ZnCd2BeTe4 (R3m), +1% biaxial strain in the (0001) plane by MS0 → atomic volume 30.4 Å³ per atom